DFT results

| compound | system | theory | remark | result |
|---|---|---|---|---|
| the (31-41) twin boundary in hcp Ti | - | RPBE | not checked against measurements; the work of separation may be too high; may not be converged; may depend on the cell's size; the boundary is a wide layer | W_sep 3.18 J m-2 |
| (113) twin interface in TiSi2 (C54 structure) | with a the shortest axis and c the longest | RPBE | not checked against measurements | W_sep 2.44 J m-2 |
| the Σ3 (552)/(112)[1-10] asymmetric tilt grain boundary in bcc W | - | RPBE | not checked against measurements | W_sep 4.52 J m-2 |
| Σ13 (320)[001] symmetric tilt grain boundary in rock-salt HfN | - | r2SCAN meta-GGA | not checked against measurements; the work of separation may be too high; may not be converged | W_sep 2.55 J m-2 |
| Σ9 (114)[1-10] symmetric tilt grain boundary in rock-salt TiN | - | r2SCAN meta-GGA | not checked against measurements | W_sep 2.17 J m-2 |
| C49 ZrSi2(001)/F/C49 ZrSi2(001) junction with 7.3 F atoms/nm² | sequence from the lowest layer up, close-packed atomic rows parallel to each other | r2SCAN meta-GGA | this method missed its lab check; an idealized interface; the parted faces rebuild; a lower structure may exist | work of separation for the easiest cleavage plane 1.10 J m-2 |
| Σ = 19 (331)[1-10] symmetrical tilt GB in fcc Rh | - | r2SCAN meta-GGA | not checked against measurements | W_sep 3.84 J m-2 |
| the fcc Ir(111) / 12.1 Si atoms per nm² / fcc Ir(111) junction | listed from the bottom up, close-packed rows parallel, the two leads twinned | RPBE | the same calculation in r2SCAN missed its lab check; an idealized interface | work of separation for the easiest cleavage plane 2.98 J m-2 |
| Σ51 (551)[1-10] symmetric tilt grain boundary in fluorite NiSi2 | - | DFT (PBEsol) | not checked against measurements | W_sep 1.98 J m-2 |
| the CsCl-type RuAl(110) / 7.9 Cl atoms per nm² / CsCl-type RuAl(110) junction | listed from the bottom up, close-packed rows parallel | DFT (PBEsol) | the same calculation in r2SCAN missed its lab check; an idealized interface | work of separation for the easiest cleavage plane 0.50 J m-2 |
| the Σ75 (7-51)[11-2] symmetric tilt grain boundary in rock-salt ZrN | - | RPBE | not checked against measurements | W_sep 2.42 J m-2 |
| the MnP-type NiSi(010) / 7 S atoms per nm² / MnP-type NiSi(010) junction | listed from the bottom up, close-packed rows parallel | RPBE | the same calculation in r2SCAN missed its lab check; an idealized interface | work of separation for the easiest cleavage plane 0.32 J m-2 |
| Σ11(77-1)/(-5-57)[1-10] asymmetric tilt GB in fcc Al | - | DFT (PBEsol) | not checked against measurements | W_sep 1.72 J m-2 |
| Al-terminated θ-CuAl2(110)/B/Al2-terminated θ-CuAl2(110) junction with 8.2 B atoms/nm² | sequence from the lowest layer up, close-packed atomic rows parallel to each other | RPBE | the same calculation in r2SCAN missed its lab check; an idealized interface; the parted faces rebuild; a lower structure may exist | work of separation for the easiest cleavage plane 1.78 J m-2 |
| [1-210](20-21) STGB of hcp Hf | - | DFT (PBEsol) | not checked against measurements | W_sep 3.53 J m-2 |
| [1-210](10-15) STGB of hcp Ru | - | DFT (PBEsol) | not checked against measurements | W_sep 4.94 J m-2 |
| (21-31) twin boundary in WC-type TaN | - | r2SCAN meta-GGA | not checked against measurements | W_sep 3.83 J m-2 |
| the (10-16)[1-210] symmetric tilt grain boundary in hcp Re | - | RPBE | not checked against measurements; may depend on the cell's size | W_sep 4.43 J m-2 |
| fcc Cu Σ9 (5 5 11)/(1 1 13) [1-10] asymmetric tilt GB | - | r2SCAN meta-GGA | not checked against measurements; may depend on the cell's size | W_sep 3.00 J m-2 |
| Σ59 (553)[1-10] symmetric tilt grain boundary in CsCl-type IrAl | - | RPBE | not checked against measurements | W_sep 2.82 J m-2 |
| Σ9 (114)[1-10] symmetric tilt grain boundary in rock-salt TaC | - | DFT (PBEsol) | not checked against measurements | W_sep 3.49 J m-2 |
| Sigma-3 (112)[1-10] symmetric tilt grain boundary in face-centred cubic Ag | - | RPBE | not checked against measurements; a lower structure may exist; the work of separation may be too high; may depend on the cell's size | W_sep 1.00 J m-2 |
| Σ57(871)[-111] STGB in bcc Mo | - | DFT (PBEsol) | not checked against measurements | W_sep 4.96 J m-2 |
| 6.9 H atoms/nm² at the interface between CsCl-type NiAl(110) and CsCl-type NiAl(110) | sequence from the lowest layer up, close-packed atomic rows parallel to each other | r2SCAN meta-GGA | this method missed its lab check; an idealized interface; a lower structure may exist | work of separation for the easiest cleavage plane 2.81 J m-2 |